{"formula": "Mg2NiIn8", "sg": "P4/mmm", "xc": "r2SCAN", "unscreened Drude plasma energy [eV]": 6.91, "lowest principal unscreened plasma frequency [eV]": 6.25, "lowest plasmon frequency [eV]": 11.58, "Q_LSP (−ε′/ε″) at 633 nm": 1.4, "solar absorptivity of the opaque material [%]": 16, "VLT (10 nm film) [%]": 14}
{"formula": "ZrCrSi", "sg": "P4/nmm, No. 129", "xc": "r2SCAN", "CIELAB lightness L*": 77, "colour parameter a*": -3, "b* value": 8, "CIE 1976 a,b chroma": 8}